Q: What does r2SCAN+rVV10 give for trigonal Sr3O5H4 (P-3m1)?
A: The electron effective mass m_n* (density of states) is 0.48 m_0, the electron effective density of states (Nc) at 300 K is 8.3e+18 cm^-3, the energy separation between the two lowest conduction bands is 0.82 eV, the hole eff. mass is 5.7 m_0, the hole density-of-states effective mass is 8.4 m_0 and the effective density of states in the valence band at 300 K is 6.1e+20 cm^-3.

Q: What does r2SCAN shifted to the HSE06 gap + SOC give for Rb3KTl2I6 (C2/m)?
A: The n(0) is 1.92, the high-frequency dielectric constant ε_∞ is 3.67, the real part of the complex refractive index at 589 nm is 2.00, the birefringence in the long-wavelength limit is 0.015, the Δn(589 nm) is 0.020 and the Abbe no. is 15.

Q: What does r2SCAN give for cubic Al4ZrY (F-43m)?
A: The zz component of the Y electric-field-gradient tensor in its principal axis system is 0.00 ×10²¹ V/m², the zz component of the Zr electric-field-gradient tensor in its principal axis system is 0.00 ×10²¹ V/m², the zz component of the Al electric-field-gradient tensor in its principal axis system is 0.89 ×10²¹ V/m², the asymmetry parameter of the electric field gradient at Al is 0.00, the Al NQCC (absolute value) is 3.14 MHz and the position of the highest-frequency peak in the aluminum NQR spectrum is 0.943 MHz.

Q: What does r2SCAN give for Ca3Pt4Si4 (Immm)?
A: The bulk modulus B is 110 GPa.